Computed values

Formula & System & Functional & Remark & Result \\
\hline
reaction Rh(C2H4)2(Cp)* → Rh(C2H4)(Cp)* + C2H4* on Rh(111) precovered with 7.6 CO per nm² & 1.57 nm² cell & rev-vdW-DF2 & - & Rh-C distance in the transition state (breaking bond) 4.04 Å; magnitude of the transition state's imaginary frequency (rigid slab) 92 cm-1; net Bader charge on the adsorbate in the transition state 0.57 e; zero-point correction to the forward barrier -0.02 eV \\
the reaction Rh(CH2CHCH2)(CH2CHCH)* → Rh(CH2CHCH2)* + CH2CHCH* on Al/Rh-terminated RhAl(110) precovered with 3.0 I per nm² & 1.01 nm² cell & rev-vdW-DF2 & the barrier may be too high, as the path starts above the reactants' lowest state; the saddle has no imaginary mode on a rigid slab; the barrier may be too low, as DFT didn't follow the whole path & Rh-C distance in the transition state (breaking bond) 2.88 Å; net Bader charge on the adsorbate in the transition state -1.51 e; zero-point correction to the forward barrier -0.06 eV \\